Simulation summary

[SevenNet-l3i5 (machine-learned potential)] CaAgZnSi2 in C2: formation energy per atom = -0.3 eV per atom